Calculated properties

| compound | space group | case | functional | change in cell volume [%] |
|---|---|---|---|---|
| Y3C2 | R-3m, No. 166 | at p = 1.5 GPa | r2SCAN | -2.611 |
| 1T-vanadium disulfide | - | at p = 3 GPa | r²SCAN+D3(BJ) | -5.451 |